First-principles data

Formula; Symmetry; Case; Functional; Remark; Formation enthalpy [eV]
Sc₄SnC₂Sb; P6̄m2, #187; neutral Sb vacancy (VSb), 32 atoms per supercell, pure elements as reference; DFT-LDA; doubtful: it includes the strain energy of another functional's geometry; 1.91
TiCoSi; P4/nmm, #129; neutral Co-on-Si antisite (CoSi), 24 atoms per supercell, pure elements as reference; r2SCAN meta-GGA; -; 2.67
In3GaAl2Sb6; P2; neutral In vacancy (site 1 of 2), 24-atom cell, from the pure elements; HSE06 hybrid DFT; doubtful: it includes the strain energy of another functional's geometry; 3.11
Nb₄AlC₂As; P6̄m2, #187; neutral Al-on-As antisite (AlAs), 32 atoms per supercell, pure elements as reference; SevenNet-0 (machine-learned potential); -; 0.72
Ga₄NP₃; P3m1, #156; neutral P-on-N antisite (PN), 32 atoms per supercell, pure elements as reference; PET-OMAD-S (machine-learned potential); -; -0.95
TlAsTe₂; R3m, #160; neutral Cu interstitial (Cuᵢ), 28 atoms per supercell, pure elements as reference; HSE06 hybrid DFT; doubtful: it includes the strain energy of another functional's geometry; 0.47
HfRhPdSn; F4̄3m, #216; neutral Hf vacancy (VHf), 32 atoms per supercell, pure elements as reference; r²SCAN+rVV10; doubtful: it includes the strain energy of another functional's geometry; 2.23
Y₂ScInN₄; Pmm2, #25; neutral Y vacancy (VY) (site 2 of 2), 32 atoms per supercell, pure elements as reference; MACE-MPA-0+D3(BJ) (machine-learned potential); -; 7.26
Ga5AlAs3Sb3; P3m1; neutral As-on-Ga antisite (site 3 of 5), 48-atom cell, from the pure elements; DFT (PBEsol); doubtful; 1.43
KLiZnTe₂; I4̄m2, #119; neutral Li self-interstitial (Liᵢ), 25 atoms per supercell, pure elements as reference; DFT-LDA; doubtful: it includes the strain energy of another functional's geometry; 0.56
ordered Hf₀.₇₅Zr₀.₂₅N; P6̄m2, #187; neutral Hf vacancy (VHf) (site 2 of 2), 32 atoms per supercell, pure elements as reference; DFT-LDA; doubtful: it includes the strain energy of another functional's geometry; 4.73
ZrPtSe₂Te₂; P3m1, #156; neutral Zr-on-Pt antisite (ZrPt) (next to 3 Se and 3 Te), 36 atoms per supercell, pure elements as reference; r²SCAN+rVV10; -; -1.53